{"compound": "α-cristobalite SiO2(101) with 4.9 single silanols per nm²", "system": "etch step (*O)2SnF2 + HF(g) + H2O(g) → (*O)SnF3···*OH + H2O(g) (HF adding across the Sn-O back bond, with H2O as the proton's relay; once the site has reacted with 1 HF; Sn in place of the reacting Si atom; the site also has a dative bond to *OH), 1.63 nm² cell", "method": "r2SCAN+rVV10", "zero-point energy correction to the co-adsorption energy of the two reactant molecules [eV]": 0.20}